Simulation summary

* Mn2Co3Si (space group #65), (010)-oriented surface: r2SCAN meta-GGA adsorption energy of CO by r2SCAN -2.01 eV, adsorption energy of C by r2SCAN 1.27 eV, adsorption energy of C less that of CO by r2SCAN 3.28 eV